Task: estimate the r²SCAN result for Ni2RhZn6 in P-3m1.
Answer: L* 80, CIELAB a* -4, CIE b* 10 and C*ab 10